First-principles data

| formula | space group | system | theory | work function [eV] |
|---|---|---|---|---|
| Ni5Si2 | Cccm | (130) facet, NSP calculation | DFT-r2SCAN | 5.00 |
| Y3NiRh | P21/m | (001) surface, no spin | DFT-r2SCAN | 2.84 |
| Mo5C2 | C2/c | (100) surface | DFT-r2SCAN | 3.96 |
| YMoC2 | Pnma | (100) facet | DFT-PBEsol | 4.09 |